Computed values

Crystal & Space group & Functional & Result & experimental value \\
\hline
CuNa$_2$AsSe$_2$S$_2$ & C2, #5 & r²SCAN & crystal density 3.61 g cm⁻³; signed distance to the hull of all other phases (positive above) 34 meV/atom; E$_{coh}$ 3.13 eV atom⁻¹ & - \\
AlSc$_6$CoO$_{12}$ & R$\bar{3}$, #148 & r²SCAN & crystal density 4.14 g cm⁻³; signed distance to the hull of all other phases (positive above) 15 meV/atom; E$_{coh}$ 6.79 eV atom⁻¹ & - \\
V$_2$Cr$_3$TlS$_8$ & Cm, #8 & r²SCAN & crystal density 4.60 g cm⁻³; signed distance to the hull of all other phases (positive above) -1 meV/atom; E$_{coh}$ 4.32 eV atom⁻¹ & - \\
IrTaO4 & P-421m & r²SCAN & crystal density 10.69 g cm⁻³; signed distance to the hull of all other phases (positive above) 84 meV/atom; E$_{coh}$ 6.48 eV atom⁻¹ & - \\
rock-salt manganese monoselenide & - & r²SCAN & crystal density 5.58 g cm⁻³; signed distance to the hull of all other phases (positive above) 40 meV/atom; E$_{coh}$ 3.78 eV atom⁻¹ & density 5.456 g/cm³ (α, NaCl type, X-ray lattice constant), cohesive energy 697.9 kJ/mol (α, 0 K, mass spectrometry) \\
AlLa$_4$S$_3$ & Pm$\bar{3}$m, #221 & GGA-PBEsol & crystal density 5.42 g cm⁻³; signed distance to the hull of all other phases (positive above) 102 meV/atom; total density of states (TDOS) at E$_F$ 0.33 per eV per atom & - \\
Be$_3$Ni & Immm, #71 & r²SCAN & crystal density 4.28 g cm⁻³; signed distance to the hull of all other phases (positive above) 4 meV/atom; E$_{coh}$ 4.31 eV atom⁻¹; total density of states (TDOS) at E$_F$ 0.21 per eV per atom & - \\
FeMg$_2$F$_6$ & P4$_2$/mnm, #136 & r2SCAN+U & crystal density 3.56 g cm⁻³; signed distance to the hull of all other phases (positive above) 6 meV/atom & - \\
AgSbTe$_3$ & R$\bar{3}$m, #166 & r2SCAN+rVV10 & crystal density 7.21 g cm⁻³; signed distance to the hull of all other phases (positive above) 69 meV/atom; E$_{coh}$ 2.72 eV atom⁻¹; total density of states (TDOS) at E$_F$ 0.58 per eV per atom & - \\
HgMgO$_2$ & R$\bar{3}$m, #166 & r2SCAN+rVV10 & crystal density 8.15 g cm⁻³; signed distance to the hull of all other phases (positive above) 2 meV/atom; E$_{coh}$ 3.79 eV atom⁻¹ & - \\
Ru$_2$BaSi$_2$ & Fddd, #70 & r²SCAN & crystal density 6.46 g cm⁻³; signed distance to the hull of all other phases (positive above) -78 meV/atom; E$_{coh}$ 5.51 eV atom⁻¹; total density of states (TDOS) at E$_F$ 0.24 per eV per atom & - \\
ZnSiAs2 & Pna21 & r2SCAN+rVV10 & crystal density 4.75 g cm⁻³; signed distance to the hull of all other phases (positive above) 9 meV/atom; E$_{coh}$ 3.41 eV atom⁻¹ & ZnSiAs2 (chalcopyrite, I-42d): density 4.7 g/cm³ \\
Tc$_3$Mo$_3$NaTe$_6$Se$_2$ & R3, #146 & r2SCAN+rVV10 & crystal density 7.13 g cm⁻³; signed distance to the hull of all other phases (positive above) -8 meV/atom; E$_{coh}$ 4.46 eV atom⁻¹ & - \\
VAl$_2$LiN$_4$ & Pmn2$_1$, #31 & r²SCAN & crystal density 3.26 g cm⁻³; signed distance to the hull of all other phases (positive above) 34 meV/atom; E$_{coh}$ 5.36 eV atom⁻¹ & - \\
α-cobalt metal & P6$_3$/mmc, #194 & r²SCAN & crystal density 9.21 g cm⁻³; signed distance to the hull of all other phases (positive above) 34 meV/atom; E$_{coh}$ 4.70 eV atom⁻¹; total density of states (TDOS) at E$_F$ 0.79 per eV per atom & density 8.9 g/cm³ (hexagonal, 298 K), cohesive energy 4.4 eV per atom (sublimation energy) \\
ZnCdS$_2$ & P$\bar{4}$m2, #115 & r2SCAN+rVV10 & crystal density 4.56 g cm⁻³; signed distance to the hull of all other phases (positive above) 18 meV/atom; E$_{coh}$ 3.15 eV atom⁻¹ & - \\
trimagnesium dinitride (Mg$_3$N$_2$) & P6$_3$/mmc, #194 & r²SCAN & crystal density 2.68 g cm⁻³; signed distance to the hull of all other phases (positive above) 67 meV/atom; E$_{coh}$ 3.80 eV atom⁻¹ & Mg3N2 (Ia-3): density 2.71 g/cm³ (specific gravity), cohesive energy 442.96 kcal/mol (enthalpy of atomisation at 298.15 K) \\
Sc$_3$Y & Cmcm, #63 & GGA-PBEsol & crystal density 3.66 g cm⁻³; signed distance to the hull of all other phases (positive above) 23 meV/atom; total density of states (TDOS) at E$_F$ 1.82 per eV per atom & - \\
HgAsP & P4$_1$2$_1$2, #92 & r²SCAN & crystal density 6.79 g cm⁻³; signed distance to the hull of all other phases (positive above) 33 meV/atom; E$_{coh}$ 2.21 eV atom⁻¹ & - \\
SnHfGeO$_6$ & Pna2$_1$, #33 & r²SCAN & crystal density 7.83 g cm⁻³; signed distance to the hull of all other phases (positive above) 51 meV/atom; E$_{coh}$ 5.85 eV atom⁻¹ & - \\
TlAg$_7$Se & P4/nmm, #129 & r2SCAN+rVV10 & crystal density 9.83 g cm⁻³; signed distance to the hull of all other phases (positive above) 11 meV/atom; E$_{coh}$ 3.12 eV atom⁻¹; total density of states (TDOS) at E$_F$ 0.22 per eV per atom & - \\
Pt6Si5 & P21/m & r²SCAN & crystal density 12.94 g cm⁻³; signed distance to the hull of all other phases (positive above) -2 meV/atom; E$_{coh}$ 5.93 eV atom⁻¹; total density of states (TDOS) at E$_F$ 0.12 per eV per atom & density 13.373 g/cm³ (X-ray) \\
Nd$_3$S$_4$ & I$\bar{4}$3d, #220 & r2SCAN+rVV10 & crystal density 5.94 g cm⁻³; signed distance to the hull of all other phases (positive above) 28 meV/atom; total density of states (TDOS) at E$_F$ 0.68 per eV per atom & density 5.91 g/cm³ (pycnometry) \\
Pt2ThS4 & I41/a & r²SCAN & crystal density 8.77 g cm⁻³; signed distance to the hull of all other phases (positive above) 70 meV/atom; E$_{coh}$ 5.39 eV atom⁻¹ & - \\
AlZn$_2$Cu$_7$ & Cmmm, #65 & r²SCAN & crystal density 8.29 g cm⁻³; signed distance to the hull of all other phases (positive above) 6 meV/atom; E$_{coh}$ 3.50 eV atom⁻¹; total density of states (TDOS) at E$_F$ 0.30 per eV per atom & - \\
double perovskite ReCoBa$_2$O$_6$ & - & r²SCAN & crystal density 7.79 g cm⁻³; E$_{coh}$ 5.68 eV atom⁻¹ & - \\
Sc$_2$Ca$_2$N$_3$ & R$\bar{3}$m, #166 & r²SCAN & crystal density 3.19 g cm⁻³; signed distance to the hull of all other phases (positive above) 83 meV/atom; E$_{coh}$ 5.34 eV atom⁻¹; total density of states (TDOS) at E$_F$ 0.09 per eV per atom & - \\
In7SnO12 & Pa-3 & r²SCAN & crystal density 6.98 g cm⁻³; signed distance to the hull of all other phases (positive above) 21 meV/atom; E$_{coh}$ 4.52 eV atom⁻¹; total density of states (TDOS) at E$_F$ 0.05 per eV per atom & - \\
BeCu$_2$GeSe$_4$ & I$\bar{4}$2m, #121 & r²SCAN & crystal density 5.37 g cm⁻³; signed distance to the hull of all other phases (positive above) 36 meV/atom; E$_{coh}$ 3.63 eV atom⁻¹ & - \\
SnRb$_4$CsP$_3$ & P2$_1$/c, #14 & r2SCAN+rVV10 & crystal density 3.75 g cm⁻³; E$_{coh}$ 2.50 eV atom⁻¹ & - \\
zinc tin nitride (ZnSnN$_2$) & P$\bar{4}$m2, #115 & r2SCAN+rVV10 & crystal density 6.59 g cm⁻³; signed distance to the hull of all other phases (positive above) 10 meV/atom; E$_{coh}$ 3.80 eV atom⁻¹ & - \\
Y2Mg2Ru & I4/mmm & r2SCAN+rVV10 & crystal density 4.60 g cm⁻³; signed distance to the hull of all other phases (positive above) -8 meV/atom; E$_{coh}$ 4.04 eV atom⁻¹; total density of states (TDOS) at E$_F$ 0.47 per eV per atom & - \\